Simulation summary

C on Si's site next to O on N's site in β-Si3N4 (P63/m) (charge +1, on the N site with 3 Si at 1.73 Å, atom: O with 2 Si at 1.64 to 1.65 Å, part of the defect) was studied in HSE06 ΔSCF on r2SCAN geometries (remark: such values missed their lab check), where its O 1s core-level shift with respect to O_N in the +1 charge state equals -2.03 eV.
Within LAK ΔSCF on r2SCAN geometries, an O atom (bonded to 1 Al at 1.84 Å and 2 Hf at 2.04 to 2.22 Å; bonded to the added Al; 2.0 Å into the monoclinic HfO2(010) from the electrode's outer plane) at Al on Ti's site (in the electrode's outer plane) in a stack of m-phase HfO2(010) film between TiN(001) contacts with 3.7 added oxygen atoms per square nanometer (remark: atoms' shifts narrowly missed their lab check; one small model of the interface) is found to have a ΔBE (O 1s, same atom, with defect minus without) of 0.28 eV.